PET-OMAD-S (machine-learned potential) run on CuAu-type NaBi(110) surface, 4.9 Å thin film finished: surface energy σ = 0.27 J m⁻²
r2SCAN run on B2NAs(010) surface (C2/m, No. 12), 5.3 Å thin film (remark: doubtful: it includes the strain energy of another functional's geometry) finished: surface energy σ = 0.73 J m⁻²
PBE run on In2AlPAs2 (Cm), (010) surface, 6.3 Å film finished: surface energy σ = 0.61 J m⁻²
optB88-vdW run on ε-HfH2(100) surface (I4/mmm, No. 139), 6.9 Å thin film finished: surface energy σ = 2.11 J m⁻²
MEAM (force field) run on PtNi3(001) surface (C2/c, No. 15), 5.5 Å thin film finished: surface energy σ = 1.93 J m⁻²
PBEsol run on 4H-Cu(0001) surface, 4.1 Å thin film finished: surface energy σ = 1.58 J m⁻²; vs measured: Cu (Fm-3m): mean surface energy 1.65 J/m² (solid-vapour)
PET-MAD-S 1.6 (machine-learned potential) run on HgZnSe2(10-10) surface (P63mc, No. 186), 10.8 Å thin film finished: surface energy σ = 0.28 J m⁻²
PBEsol run on PtNiGe2(010) surface (P21/m, No. 11), 7.2 Å thin film finished: surface energy σ = 1.56 J m⁻²
PBEsol run on Fe3Sn(0001) surface (P63/mmc, No. 194), 6.4 Å thin film finished: surface energy σ = 1.68 J m⁻²
PBE run on MgLiP(10-10) surface (P-62m, No. 189), 17.0 Å thin film finished: surface energy σ = 0.87 J m⁻²
PET-OMat-S (machine-learned potential) run on CuSe2 (Pnnm), (100) surface, 9.9 Å film finished: surface energy σ = 0.39 J m⁻²
PET-MAD-S 1.6 (machine-learned potential) run on Li2PtF6(001) surface (P42/mnm, No. 136), 13.7 Å thin film finished: surface energy σ = 0.42 J m⁻²
LDA run on α-quartz SiO2(0001) surface (P3221, No. 154), 5.5 Å thin film (remark: doubtful: it includes the strain energy of another functional's geometry) finished: surface energy σ = 2.54 J m⁻²; vs measured: SiO2 (quartz, P3121): mean surface energy 0.78 J/m² (powder)
PET-MAD-S 1.6 (machine-learned potential) run on Sc2In2AlN5(010) surface (Imm2, No. 44), 4.6 Å thin film finished: surface energy σ = 1.04 J m⁻²
r2SCAN run on MgV2O6(110) surface (C2/m, No. 12), 9.6 Å thin film finished: surface energy σ = 0.77 J m⁻²
EAM (force field) run on FeCoNi(010) surface (Imm2, No. 44), 8.8 Å thin film finished: surface energy σ = 1.85 J m⁻²
LDA run on KZnBi(100) surface (P4/nmm, No. 129), 4.7 Å thin film (remark: doubtful: it includes the strain energy of another functional's geometry) finished: surface energy σ = 0.38 J m⁻²
MACE-MPA-0 (machine-learned potential) run on HfCoNiSi2(100) surface (I-4m2, No. 119), 7.4 Å thin film finished: surface energy σ = 2.17 J m⁻²
optB86b-vdW run on WGeSi (I4mm), (110) surface, 11.5 Å film (remark: doubtful: it includes the strain energy of another functional's geometry) finished: surface energy σ = 2.30 J m⁻²
PET-OMAD-S+D3(BJ) (machine-learned potential) run on CdZnTe2(11-20) surface (P3m1, No. 156), 4.5 Å thin film finished: surface energy σ = 0.44 J m⁻²
PET-OMat-S+D3(BJ) (machine-learned potential) run on wurtzite CdTe(11-20) surface, 7.0 Å thin film finished: surface energy σ = 0.34 J m⁻²
CHGNet 0.3.0 (machine-learned potential) run on A-type Y2O3 (P-3m1), (0001) surface, 5.8 Å film finished: surface energy σ = 0.63 J m⁻²; vs measured: Y2O3 (cubic, Ia-3): mean surface energy 1.66 J/m² (surface enthalpy)
PBE run on RuCoNiSi6(100) surface (Imm2, No. 44), 5.7 Å thin film finished: surface energy σ = 1.43 J m⁻²
RPBE run on ZnP2O6(001) surface (C2/c, No. 15), 4.7 Å thin film finished: surface energy σ = 0.71 J m⁻²